We ran DFT-r2SCAN on a S-for-Se substitution (SSe) in MnHgC4N4Se4 (space group P1) (site fraction 1/8) and found that its total magnetic moment per cell is 10 Bohr magnetons and its highest spin magnetic moment among all atomic sites is 4.116 Bohr magnetons. When ordered In0.5Ga0.5P0.75As0.25 (11-20) (space group P3m1) (4.0-Å-thick slab) is calculated with DFT-HSE06, the IP is 6.07 eV. We ran DFT-PBEsol on the (311) surface of L12 Pt3Ag (space group Pm-3m) (3.6 Å film) and found that its specific surface energy is 1.93 J/m2. We ran DFT-r2SCAN on Pt5PdCu6 (space group P2/m) and found that its density of electronic states g(E) within roughly 0.4 eV on either side of the Fermi level is 0.934 states/eV per atom. When ordered Mg0.5Cd0.5S (100) (space group Pna21) (3.5-Å-thick slab) is calculated with DFT-HSE06, the calculated E_gap is 3.86 eV. When LiSrZnF6 (space group P312) is calculated with PET-MAD-S 1.6 (machine-learned potential), the lowest zone-center optical phonon frequency (negative if imaginary) is 87.28 cm⁻¹. We ran DFT-PBEsol on Sr2Pd3Au3Ga2 (space group C2/m) (remark: doubtful) and found that its optical constant k at λ = 589 nm is 3.500. When U2Ir2Sn (100) (space group P4/mbm) (3.8-Å-thick slab) is calculated with DFT (LDA), the work function φ is 3.74 eV. When ordered Ta0.5Nb0.5N (10-10) (space group P-62m) (10.3-Å-thick slab) is calculated with HSE12 (remark: doubtful: it includes the strain energy of another functional's geometry), the specific surface energy is 3.62 J/m2. We ran MACE-MPA-0 (machine-learned potential) on a Mn-for-Ir substitution (Mn(Ir)) in VIr3 (space group Pm-3m) (site fraction 1/24) and found that its substitutional energy is 0.30 eV. When D019 Fe3Ga (10-10) (space group P63/mmc) (8.8-Å-thick slab) is calculated with GAM, the work function φ is 4.44 eV. We ran DFT-HSE06 on TaW2Mo8 (110) (space group C2/m) (12.4-Å-thick slab) and found that its work function φ is 3.97 eV. We ran MS-B86bl on Co substituting for Cu in Pd7Cu (space group Fm-3m) (1 in 4) and found that its spin polarization near E_F is -18.36 % and its highest spin magnetic moment among all atomic sites is 2.337 Bohr magnetons. When Mn2Ge (10-10) (space group P63/mmc) (3.6-Å-thick slab) is calculated with DFT (LDA), the density of electronic states g(E) within roughly 0.2 eV on either side of the Fermi level is 1.111 states/eV per atom, the spin polarization near E_F is -51.62 % and the highest spin magnetic moment among all atomic sites is 3.650 Bohr magnetons. When Mo3Si4Ge2 (space group C2) is calculated with MACE-MPA-0 (machine-learned potential), the Hill-averaged shear modulus G_H is 139.0 GPa, the Hill-averaged Young's modulus is 344.7 GPa, the max. Γ phonon freq. (computed cell) is 367.7 cm⁻¹, the ΔH_mix relative to MoSi2 (P6222) and MoGe2 (P6222) is 29.80 meV/atom, the Poisson's ratio ν_H in the Hill approximation is 0.240 and the polycrystalline longitudinal elastic wave velocity v_l is 7.536 km s⁻¹. We ran r²SCAN+rVV10 on a neutral Ti-on-Mo antisite (TiMo) (next to 2 Co, 10 Mo and 2 Ti) in TiMo6Co (space group C2/m) (24 atoms per supercell) and found that its density of electronic states g(E) within roughly 0.4 eV on either side of the Fermi level is 0.730 states/eV per atom, its spin polarization near E_F is 10.90 %, its total magnetic moment per cell is 6.337 Bohr magnetons and its highest spin magnetic moment among all atomic sites is 1.869 Bohr magnetons. We ran DFT-PBEsol on the (001) face of foordite (SnNb2O6) (11.1-Å-thick slab) and found that its IP is 6.78 eV. When a Pd-for-Cu substitution (PdCu) in AuCu2InSn4 (space group P-3m1) (site fraction 1/8) is calculated with DFT-r2SCAN, the substitutional energy is -1.15 eV. When ordered Cd0.2Zn0.8S (100) (space group Imm2) (7.7-Å-thick slab) is calculated with SOGGA (remark: doubtful: it includes the strain energy of another functional's geometry), the specific surface energy is 0.48 J/m2. When an In-for-Pd substitution (InPd) (next to 8 Ag and 4 Pd) in Pd4Ag5 (space group C2/m) (site fraction 1/16) is calculated with r²SCAN+SOC, the density of electronic states g(E) within roughly 0.4 eV on either side of the Fermi level is 0.332 states/eV per atom. We ran r²SCAN+rVV10 on RaCoO6At (11-20) (space group P312) (10.4-Å-thick slab) and found that its IP is 5.61 eV. When Ca3MgS2O2 (space group Cmmm) is calculated with DFT-r2SCAN, the cell volume per atom is 18.1 Å^3/atom. We ran DFT-r2SCAN on SrScPt2Ga2 (space group P-3m1) and found that its cell volume per atom is 20.7 Å^3/atom. When BeAg2SnS4 (100) (space group I-4) (14.1-Å-thick slab) is calculated with DFT-HSE06, the calculated E_gap is 2.45 eV. We ran optPBE-vdW on a neutral vacant Si site (VSi) (next to 1 Mo, 5 Si and 4 W) in ordered W0.5Mo0.5Ge0.5Si1.5 (space group P4/mmm) (48-site supercell, all Δμ = 0 relative to the elemental phases) (remark: doubtful: it includes the strain energy of another functional's geometry) and found that its formation energy E_f is 2.15 eV. We ran r²SCAN+SOC on In2NAs (space group Pmc21) and found that its density of electronic states g(E) within roughly 0.2 eV on either side of the Fermi level is 0.045 states/eV per atom. We ran DFT-r2SCAN on HfSeTe (space group P1) and found that its density of electronic states g(E) within roughly 0.4 eV on either side of the Fermi level is 0.137 states/eV per atom. When Ti3Nb (010) (space group Amm2) (4.7-Å-thick slab) is calculated with DFT-r2SCAN, the average nearest-neighbor distance is 2.707 Å, the film thickness t from the outermost nuclear positions is 2.952 Å and the minimum interatomic distance is 2.681 Å. When Co6Cu (001) (space group C2/m) (14.7-Å-thick slab) is calculated with DFT-PBEsol, the average nearest-neighbor distance is 2.393 Å, the film thickness t from the outermost nuclear positions is 13.34 Å and the minimum interatomic distance is 2.340 Å. When ZrCoCu2 (space group I4/mmm) is calculated with DFT-HSE06, the density of electronic states g(E) within roughly 0.4 eV on either side of the Fermi level is 0.261 states/eV per atom. When wolframite-type ScTaO4 (110) (space group P2/c) (7.3-Å-thick slab) is calculated with HSE03, the EA is 2.77 eV. We ran mTASK on a Mo-for-Co substitution (MoCo) in Co2AlSi2 (space group P-3m1) (Mo doping level: 5.56%) and found that its density of electronic states g(E) within roughly 0.4 eV on either side of the Fermi level is 0.336 states/eV per atom.